DFT results

Q: What does rVV10 give for C₂H₆Zn [P2₁/c] (external pressure of 1 GPa) (remark: doubtful)?
A: The hole effective mass m_h* harmonically averaged over directions is 1.780 mₑ.

Task: estimate the PBEsol+D3(BJ) result for Mg2C [Fm-3m] (-2.25% biaxial strain in the (001) plane).
Answer: hole effective mass m_h* harmonically averaged over directions 0.703 mₑ, strain-induced change in total energy 13.25 meV atom⁻¹ and avg. in-plane stress (+ = tension) -7.539 GPa

Q: What does TASK give for N₆SSb₄ [Pnnm]?
A: The hole effective mass m_h* harmonically averaged over directions is 2.608 mₑ.

Q: What does r²SCAN+D3(BJ) give for arsenic monoselenide [P2₁/c] (+2% [010] uniaxial strain)?
A: The hole effective mass m_h* harmonically averaged over directions is 0.841 mₑ.

Q: What does r²SCAN+D3(BJ) give for boron triiodide [P6₃/m] (external pressure of 2 GPa)?
A: The hole effective mass m_h* harmonically averaged over directions is 1.140 mₑ.

Q: What does rVV10 give for carbonyl sulfide [R3m] (external pressure of 3 GPa)?
A: The hole effective mass m_h* harmonically averaged over directions is 2.660 mₑ.

Q: What does optB88-vdW give for BInN₂ [R3m]?
A: The hole effective mass m_h* harmonically averaged over directions is 0.323 mₑ.

Task: estimate the HISS+SOC result for C₁₂H₃₀I₄N₂ [C2/m] (external pressure of 6 GPa) (remark: doubtful).
Answer: hole effective mass m_h* harmonically averaged over directions 2.204 mₑ

Q: What does mBJ give for AgAlCd₂Se₄ [Cm] (remark: doubtful)?
A: The hole effective mass m_h* harmonically averaged over directions is 1.019 mₑ.

Task: estimate the r2SCAN result for pyrochlore Bi2Sn2O7 [Fd-3m] (+2% biaxial strain in the (110) plane) (remark: doubtful).
Answer: hole effective mass m_h* harmonically averaged over directions 3.095 mₑ

Task: estimate the rev-vdW-DF2 result for Mo3S2Se4 [P3m1].
Answer: hole effective mass m_h* harmonically averaged over directions 1.068 mₑ

Q: What does LDA give for NbRb₃SeTe₃ [R3m]?
A: The hole effective mass m_h* harmonically averaged over directions is 0.764 mₑ.